Simulation summary

1. InGaZnO4 (amorphous, low density, 5.24 g/cm³), Zn atom (with a share of the trapped electrons; neighbours O at 1.92, 1.95 and 2.41 Å; nearest metal Ga at 2.57 Å; 1.67 Å from the defect) at an O vacancy (charge 0; the missing O was bonded to 1 In, 2 Ga and 1 Zn; nearest metals Zn at 1.7 Å, Ga at 1.8 Å, Ga at 1.9 Å, In at 2.5 Å and Zn at 3.7 Å): r²SCAN ΔSCF (remark: not checked against measurements; a learned potential made the glass) Zn 2p core-level binding energy shift relative to the Zn average in the defect-free film 0.09 eV